Compound & Space group & Case & Theory & Remark & Result \\
\hline
ordered MgTe$_{0.25}$S$_{0.75}$ & P-43m, No. 215 & - & vdW-DF2 & - & atomic volume 26.9 Å³ per atom \\
BiZnS$_2$Cl & C2/m, No. 12 & - & HSE06 hybrid DFT & - & E$_f$ -0.71 eV per atom \\
CuAuZr$_4$ & I422, No. 97 & - & MS-PBEl & - & atomic volume 20.0 Å³ per atom \\
InScS$_2$ & R-3m, No. 166 & - & DFT-LDA & - & atomic volume 20.8 Å³ per atom \\
WSe$_3$ & Pm-3m, No. 221 & biaxially strained by +0.8% in the (001) plane & SOGGA11 & - & atomic volume 30.6 Å³ per atom \\
NaCs$_3$S & Pm-3m, No. 221 & - & mBJ & - & harmonic average of the effective mass of holes over crystal directions 1.101 m_0 \\
C5N4 & R3c & at 1 GPa & HSE06+D3 & without LO-TO splitting & highest optical phonon frequency at Γ 2455 1/cm \\
BaMgO2 & P4/nmm & - & r2SCAN+rVV10 & - & atomic volume 14.9 Å³ per atom \\
GaNi & Cmcm, No. 63 & lattice fixed to that of NbGa & DFT (PBEsol) & - & lowest optical-branch frequency at the BZ center (negative for an imaginary mode) 21.19 1/cm \\
ordered CuGaSeTe$_{0.5}$S$_{0.5}$ & C2, No. 5 & - & DFT-LDA & - & bulk modulus B$_0$ 75 GPa \\
CaLa2Zn3 & P4/mmm & - & DFT-LDA & - & density of states N(E) averaged over approximately E$_F$ ± 0.2 eV 0.767 states/eV per atom \\
GaAsO$_3$ & R3m, No. 160 & - & DFT (PBEsol) & - & c$_{44}$ 8.88 GPa \\